DFT results

compound; system; method; remark; solution energy relative to corundum and monoclinic ZrO₂ [eV per Al]; vacuum-level step change ΔΔE_vac (doped minus undoped, dopant side minus opposite side) [eV]
Pca2_1 ZrO₂ (100) slab in vacuum (6 cation layers); Al-doped in the outermost cation plane, 2 Zr replaced and 1 O removed per 1×2 cell of 51 Å², no adsorbates, polar axis c; PBEsol on r2SCAN+rVV10 geometries; not checked against measurements; 0.049; 0.47